Calculated properties

A defect pair of a Pd substitutional and H at an interstitial site in c-silicon (-1 charge state, slightly distorted from Cs to C1 symmetry) was studied in HSE06 at r2SCAN's lattice (remark: the structure may be metastable in r2SCAN; the ground state's spin is unsure), where its bond length H-Pd (at the defect, 64-site cell, one k-point) equals 1.607 Å.